DFT results

- Ir7SbSi10 (Pm), middle pair: PET-OMAD-S (machine-learned potential) pair interaction energy E_int (negative values indicate attraction) 0.343 eV
- Al2 O7 Si2 (P21/c, #14), neutral V_{O} (site 3 of 4), 44-atom simulation cell, with respect to the elemental phases: r²SCAN+D4 (remark: doubtful: it includes the strain energy of another functional's geometry) defect formation energy 5.72 eV